Calculated properties

amorphous InZnO_x (In/Zn = 1/1), O atom (bonded to 1 In and 3 Zn; 2.94 Å from the defect) at an O vacancy holding one H (charge +1; as H on metal; the missing O was bonded to 3 In; nearest metals In at 1.9 Å, In at 2.3 Å, In at 2.6 Å, Zn at 3.3 Å and Zn at 3.3 Å) | DFT-r2SCAN (remark: such values missed their lab check; a learned potential made the glass; includes a lasting rearrangement of the glass) | quadrupole coupling C_Q of ¹⁷O: 2.05 MHz | field-gradient asymmetry η: 0.75
V_Si near the interface of SiO2 on the polar faces of 4H-SiC, model 3, z = 3.2 Å on the 4H-SiC side of interface 1 (Si-face (0001) 4H-SiC against SiO2), bonded to 4 C atoms | DFT-HSE06 (remark: one site in one model; a metastable level; the defect moves or rebonds away from this site; this method missed its lab check) | transition level above valence band of 4H-SiC (+1/-1): 1.82 eV
trinickel aluminide [#221], randomly distributed Al vacancies, 12.0 per 100 lattice sites, i.e. 48% of the Al sublattice, ferromagnetic initialization, static lattice, directionally averaged | PBEsol + Kubo-Greenwood (remark: any ferromagnetism of this host is weak, and may not be real; the lattice partly rebuilt itself on relaxing; a cell changed shape, which a film might not allow) | residual resistivity of one spin channel alone (spin parallel to the starting moments): 75 μΩ cm | residual resistivity of one spin channel alone (spin antiparallel to the starting moments): 130 μΩ cm
cobalt disilicide [#225], vacancy-mediated calcium diffusion, substitutional on the Si site, paired with V_Si | RPBE on r2SCAN geometries (remark: not checked against measurements; the host rearranges differently round the pair and the lone vacancy) | solute-vacancy binding energy (positive if they attract): 2.88 eV
volume diffusion of fluorine in molybdenum | RPBE (remark: the same calculation in r2SCAN missed its lab check) | activation energy including any defect formation: 0.71 eV
amorphous SiO2 surface model (OH coverage = 4.1 nm⁻²), band of the bend of OH bonded to Si (mixed with the motion of the slab's own bonds; the 3rd highest in wavenumber of 3 such; one mode per cell) at the reacting site before the step O-H* + Hf(NEtMe)4 → O-Hf(NEtMe)3* + HNEtMe, A_cell = 1.5 nm² | DFT-PBEsol (remark: not checked against measurements; one small patch, and a learned potential made the glass; less sure, as it couples to atoms that were held; rough, from few k-points) | infrared intensity (per cell, summed over both in-plane directions): 360 km/mol
ferroelectric orthorhombic zirconium(IV) oxide, point defect Fe(i) | DD-RSH-CAM (remark: a lower state may be missing; a further charge may be stable; this method missed its lab check) | lowest stable charge: -2 e
bixbyite yttrium sesquioxide, point defect O(i), spin state with total moment 1 μB for defect charge +1 and 0 μB for defect charge 0 | HISS (remark: the host also self-traps holes; such values missed their lab check) | vertical photoionization energy (hole release from charge +1): 2.99 eV
reaction Ti(CH3)2Cp2* → Ti(CH3)2(Cp)* + (Cp)* on Si-terminated C54-TiSi2(111) precovered with 7.7 CH3 per nm², lateral cell area: 1.82 nm² | harmonic transition-state theory on RPBE//rev-vdW-DF2 (remark: the surface itself rearranges; only an estimate, as no saddle converged; may be too fast, as any rise to the separated fragments isn't counted) | log10 of the reaction probability per collision from the gas (300 °C, if the layer doesn't block it): -32.3
bare InP(110), etch step *In + *PH2 + HBr(g) → *In-Br + PH3(g) (HBr turning PH2 into PH3; once the site has reacted with 2 HBr), 1.47 nm² cell | HSE06-D3(BJ)//r2SCAN+rVV10 (remark: not checked against measurements; a better way to the gas may need less; a lower path may exist; the reference surface relaxed to a lower form) | overall barrier (largest rise from any state to a later one, desorption included): 1.34 eV
Er-doped polar orthorhombic Hf0.5Zr0.5O2 (Pca2₁) with Er on 6.25% of cation sites and charge-compensating vacancies on 1.56% of O sites, -2% biaxially strained (111) film, disorder represented by a single Hf15Zr15Er2O63 SQS, concerted polarization flip, polar and spacer layers exchanging roles | HSE06 on r2SCAN+rVV10 geometries (remark: 4f levels left out) | calculated band gap (at the transition state): 5.18 eV
Si(110), with one H on each top Si atom, then modified (H replaced by F: 0.8 per nm²), recoil ejection of F from the surface, kick along the outward normal to the F atom, which has 1 F-Si bond to the surface and is outermost, 1.25 nm² cell at 0 K, one trajectory after a recoil of 7.016 eV | r2SCAN molecular dynamics | magnetic moment within the F's atomic spheres (at 6.61 fs): 0.00 μB | magnetic moment within the F's atomic spheres (at 14.26 fs): 0.00 μB | magnetic moment within the F's atomic spheres (at 23.14 fs): 0.00 μB | magnetic moment within the F's atomic spheres (at 33.64 fs): 0.37 μB | magnetic moment within the F's atomic spheres (at 45.64 fs): 0.46 μB | magnetic moment within the F's atomic spheres (at 60.64 fs): 0.52 μB
Zn_i in amorphous Ru46W28N26, initially placed in the largest voids and relaxed, averaged over sites | PBEsol on r2SCAN geometries (remark: not checked against measurements; a learned potential made the glass; the glass settled further at some sites; an estimate, as the glass settled further at some sites) | solution energy (against bulk Zn): -0.01 eV
rutile germanium(IV) oxide [#136], point defect Ag(i), at the lowest point of the migration energy curve | DFT-HSE06 (remark: the supercell may bias an open shell's anisotropy; not checked against measurements) | lowest principal value of the elastic dipole (positive if it expands the crystal) (charge +2, Fermi level at the valence band top): 17.1 eV | middle principal value of the elastic dipole (positive if it expands the crystal) (charge +2, Fermi level at the valence band top): 34.3 eV | highest principal value of the elastic dipole (positive if it expands the crystal) (charge +2, Fermi level at the valence band top): 46.8 eV
Al3Ru2 [#139], vacancy-mediated zinc diffusion, at an Al lattice site with a paired Al vacancy, rich limits bounded by the pure elements or by spontaneously forming vacancies, no competing compounds included | PBEsol on r2SCAN geometries (remark: the same calculation in r2SCAN missed its lab check; an upper bound; diffusion in real samples may be far faster) | activation energy of diffusion with equilibrium vacancies (Ru-rich): 2.86 eV | activation energy of diffusion with equilibrium vacancies (Al-rich): 3.98 eV
monoclinic hafnium(IV) oxide, Ti(Hf)–O(i), charge -1, spin 1/2, about C1 symmetry, nucleus: O with 3 Hf at 2.04 to 2.15 Å, 2.53 Å from the atom with the most spin | DFT-HSE06 (remark: this charge is never the stable one) | net p spin on the atom (in its PAW sphere): 0.027 electrons